DFT results

| Crystal | Symmetry | Method | Remark | Result |
|---|---|---|---|---|
| As2 Ge3 P1 | #12 | r²SCAN | - | bulk modulus 25 GPa |
| ZrSnO3 | R3m | r²SCAN | - | volume 14.7 Å³/atom |
| Cu1 O11 V4 | #8 | r2SCAN+U | the magnetic order is undecided | largest atomic moment 0.72 μB; magnetisation 0.06 T; lead of parallel spins over the best other order 0.0 meV per magnetic atom |
| Al1 N1 O2 Zn2 | #36 | HSEsol | - | calculated band gap 3.30 eV |
| As1 Na2 Nb1 O6 | #15 | r2SCANh | without LO-TO splitting | top optical phonon 947 cm-1 |
| wolframite-type MnMoO4 | #13 | r2SCAN+U | without scattering by spins | lattice thermal conductivity along a at 300 K by the Boltzmann equation in r2SCAN+U 4.50 W/(m K); lattice thermal conductivity along b at 300 K by the Boltzmann equation in r2SCAN+U 2.71 W/(m K); lattice thermal conductivity along c at 300 K by the Boltzmann equation in r2SCAN+U 7.06 W/(m K); lattice thermal conductivity in its best direction at 300 K by the Boltzmann equation in r2SCAN+U 7.14 W/(m K); mean lattice thermal conductivity with one isotope of each element at 300 K by the Boltzmann equation in r2SCAN+U 4.79 W/(m K) |
| Ag2 Hf1 Te4 Tl2 | #12 | HSE | - | calculated least direct gap 0.70 eV; density 8.05 g/cm³; energy above competing phases 22 meV/atom |
| Al5 Co1 Mn1 | #63 | r²SCAN | - | energy of formation -0.31 eV/atom |
| Er5P4S | I4/m | r²SCAN | - | density 7.61 g/cm³; energy above competing phases -1 meV/atom; states at Fermi level 0.17 per eV per atom |
| FeGeO3 clinopyroxene | - | r2SCAN+U | - | energy of formation -1.77 eV/atom |
| Au1 S1 Sc1 Se1 | #156 | DD-r2SCANH with spin-orbit coupling | - | calculated band gap 1.66 eV |
| Mn2 O5 Tm1 | #55 | r²SCAN | - | volume 10.6 Å³/atom |